Calculations on TiRhCoZn (F-43m) (P = 20 GPa) with PBEsol+DMFT yield a largest long-lived d-shell local moment in the paramagnetic state of 0.070 Bohr magnetons, a maximum short-time (τ = 0) d-shell moment of 1.583 Bohr magnetons and a mass enhancement factor of 1.211.
Calculations on VPbO2 (R-3m) (+2% uniaxial strain parallel to [11-20]) with PBEsol+DMFT yield a largest long-lived d-shell local moment in the paramagnetic state of 1.946 Bohr magnetons and a maximum short-time (τ = 0) d-shell moment of 2.160 Bohr magnetons.
With PBEsol+DMFT, we obtain for L10 NiFe (P4/mmm) (+1% biaxial strain in the (110) plane) a largest long-lived d-shell local moment in the paramagnetic state of 2.240 Bohr magnetons and a maximum short-time (τ = 0) d-shell moment of 2.590 Bohr magnetons.
Calculations on Ti4Rh (R-3m) with PBEsol+DMFT yield a largest long-lived d-shell local moment in the paramagnetic state of 0.169 Bohr magnetons, a maximum short-time (τ = 0) d-shell moment of 1.677 Bohr magnetons and a mass enhancement factor of 1.204.
With PBEsol+DMFT, we obtain for Fe3NiCo2 (Cmmm) (lattice fixed to that of Fe3PtCo2) a largest long-lived d-shell local moment in the paramagnetic state of 2.123 Bohr magnetons and a maximum short-time (τ = 0) d-shell moment of 2.542 Bohr magnetons.
With PBEsol+DMFT, we obtain for Hf3NbPd8 (C2/m) (lattice fixed to that of NbV3Pd8) a largest long-lived d-shell local moment in the paramagnetic state of 0.155 Bohr magnetons, a maximum short-time (τ = 0) d-shell moment of 1.743 Bohr magnetons and a mass enhancement factor of 1.036.
Calculations on Zr3NiO (Cmcm) (+2% (001) biaxial strain, out-of-plane dimension fixed) with PBEsol+DMFT yield a largest long-lived d-shell local moment in the paramagnetic state of 0.039 Bohr magnetons, a maximum short-time (τ = 0) d-shell moment of 1.062 Bohr magnetons and a mass enhancement factor of 1.062.
Calculations on NiAlP (F-43m) with PBEsol+DMFT yield a largest long-lived d-shell local moment in the paramagnetic state of 0.000 Bohr magnetons, a maximum short-time (τ = 0) d-shell moment of 0.939 Bohr magnetons and a mass enhancement factor of 1.076.
With PBEsol+DMFT, we obtain for Pd2Cl5F3 (Cm) a largest long-lived d-shell local moment in the paramagnetic state of 0.034 Bohr magnetons and a maximum short-time (τ = 0) d-shell moment of 1.095 Bohr magnetons.
Calculations on Ag4TiS4 (I-42m) with PBEsol+DMFT yield a largest long-lived d-shell local moment in the paramagnetic state of 0.029 Bohr magnetons and a maximum short-time (τ = 0) d-shell moment of 1.501 Bohr magnetons.
Calculations on MnCu2SnTe3Se (Cm) (lattice fixed to that of MgCu2SnTe3Se) with PBEsol+DMFT yield a largest long-lived d-shell local moment in the paramagnetic state of 4.376 Bohr magnetons and a maximum short-time (τ = 0) d-shell moment of 4.425 Bohr magnetons.
Calculations on MgMnPt2 (Pmmm) (under uniaxial strain of +2.25% in the [110] direction, other dimensions fixed) with PBEsol+DMFT yield a largest long-lived d-shell local moment in the paramagnetic state of 3.989 Bohr magnetons and a maximum short-time (τ = 0) d-shell moment of 4.077 Bohr magnetons.
Calculations on YPd2AgGa2 (P-3m1) with PBEsol+DMFT yield a largest long-lived d-shell local moment in the paramagnetic state of 0.018 Bohr magnetons, a maximum short-time (τ = 0) d-shell moment of 0.731 Bohr magnetons and a mass enhancement factor of 1.008.
With PBEsol+DMFT, we obtain for Zr2RuSi2 (P4/mbm) a largest long-lived d-shell local moment in the paramagnetic state of 0.080 Bohr magnetons, a maximum short-time (τ = 0) d-shell moment of 1.477 Bohr magnetons and a mass enhancement factor of 1.044.
With PBEsol+DMFT, we obtain for Fe8Co3Ni (C2/m) a largest long-lived d-shell local moment in the paramagnetic state of 2.006 Bohr magnetons and a maximum short-time (τ = 0) d-shell moment of 2.457 Bohr magnetons.
Calculations on NbCoSn (F-43m) with PBEsol+DMFT yield a largest long-lived d-shell local moment in the paramagnetic state of 0.041 Bohr magnetons and a maximum short-time (τ = 0) d-shell moment of 1.750 Bohr magnetons.
With PBEsol+DMFT, we obtain for PdAgC2 (P63/mmc) a largest long-lived d-shell local moment in the paramagnetic state of 0.002 Bohr magnetons, a maximum short-time (τ = 0) d-shell moment of 0.968 Bohr magnetons and a mass enhancement factor of 1.006.
Calculations on L12 Pd3Sn (Pm-3m) with PBEsol+DMFT yield a largest long-lived d-shell local moment in the paramagnetic state of 0.014 Bohr magnetons, a maximum short-time (τ = 0) d-shell moment of 0.674 Bohr magnetons and a mass enhancement factor of 1.026.
Calculations on IrNi (P4/mmm) with PBEsol+DMFT yield a largest long-lived d-shell local moment in the paramagnetic state of 0.109 Bohr magnetons, a maximum short-time (τ = 0) d-shell moment of 1.072 Bohr magnetons and a mass enhancement factor of 1.193.
Calculations on epsilon-FeSi (P213) with PBEsol+DMFT yield a largest long-lived d-shell local moment in the paramagnetic state of 0.272 Bohr magnetons and a maximum short-time (τ = 0) d-shell moment of 1.621 Bohr magnetons.
With PBEsol+DMFT, we obtain for NbWS4 (P2/m) a largest long-lived d-shell local moment in the paramagnetic state of 0.136 Bohr magnetons, a maximum short-time (τ = 0) d-shell moment of 1.675 Bohr magnetons and a mass enhancement factor of 1.049.
With PBEsol+DMFT, we obtain for NiSbTe (P3m1) a largest long-lived d-shell local moment in the paramagnetic state of 0.032 Bohr magnetons, a maximum short-time (τ = 0) d-shell moment of 0.985 Bohr magnetons and a mass enhancement factor of 1.098.
Calculations on ZrCoBi (F-43m) (-2% uniaxial strain along [110]) with PBEsol+DMFT yield a largest long-lived d-shell local moment in the paramagnetic state of 0.000 Bohr magnetons and a maximum short-time (τ = 0) d-shell moment of 1.353 Bohr magnetons.
Calculations on TaMoVCrC2 (P4mm) with PBEsol+DMFT yield a largest long-lived d-shell local moment in the paramagnetic state of 0.210 Bohr magnetons, a maximum short-time (τ = 0) d-shell moment of 1.920 Bohr magnetons and a mass enhancement factor of 1.173.
With PBEsol+DMFT, we obtain for VInF3 (Pm-3m) ((111) in-plane biaxial strain of -2%) a largest long-lived d-shell local moment in the paramagnetic state of 2.950 Bohr magnetons and a maximum short-time (τ = 0) d-shell moment of 2.990 Bohr magnetons.
With PBEsol+DMFT, we obtain for Ti6Nb2PdPt3 (I4mm) a largest long-lived d-shell local moment in the paramagnetic state of 0.241 Bohr magnetons, a maximum short-time (τ = 0) d-shell moment of 1.763 Bohr magnetons and a mass enhancement factor of 1.180.
With PBEsol+DMFT, we obtain for YTiCu (P4/nmm) (lattice fixed to that of YScCu) a largest long-lived d-shell local moment in the paramagnetic state of 0.395 Bohr magnetons, a maximum short-time (τ = 0) d-shell moment of 1.734 Bohr magnetons and a mass enhancement factor of 1.315.
Calculations on Nb4Pt (R-3m) with PBEsol+DMFT yield a largest long-lived d-shell local moment in the paramagnetic state of 0.141 Bohr magnetons, a maximum short-time (τ = 0) d-shell moment of 1.744 Bohr magnetons and a mass enhancement factor of 1.106.
With PBEsol+DMFT, we obtain for Sc6RuP2 (P-62m) a largest long-lived d-shell local moment in the paramagnetic state of 0.057 Bohr magnetons, a maximum short-time (τ = 0) d-shell moment of 1.477 Bohr magnetons and a mass enhancement factor of 1.008.
With PBEsol+DMFT, we obtain for TaCoGe (P4/nmm) (-0.75% uniaxial strain parallel to [001]) a largest long-lived d-shell local moment in the paramagnetic state of 0.127 Bohr magnetons, a maximum short-time (τ = 0) d-shell moment of 1.392 Bohr magnetons and a mass enhancement factor of 1.222.
Calculations on Sc4HfZrCo6 (I4/mmm) with PBEsol+DMFT yield a largest long-lived d-shell local moment in the paramagnetic state of 0.362 Bohr magnetons, a maximum short-time (τ = 0) d-shell moment of 1.457 Bohr magnetons and a mass enhancement factor of 1.653.
With PBEsol+DMFT, we obtain for Pd2Cu (I4/mmm) a largest long-lived d-shell local moment in the paramagnetic state of 0.066 Bohr magnetons, a maximum short-time (τ = 0) d-shell moment of 0.638 Bohr magnetons and a mass enhancement factor of 1.090.